First-principles data

crystal & system & theory & remark & shortest bond from adsorbate Si to surface W [Å] & shortest bond from adsorbate Cl to surface W [Å] & shortest bond from adsorbate H to surface W [Å] & largest change in Si-H bond length on adsorption [Å] & largest change in Si-Cl bond length on adsorption [Å] \\
\hline
SiH2Cl2 adsorbed on bare W(110) & coverage 0.88 per nm², intact & r2SCAN+rVV10 & at best metastable, as a reacted form is lower in r2SCAN+rVV10 & 2.50 & 2.61 & 1.81 & 0.250 & 0.198 \\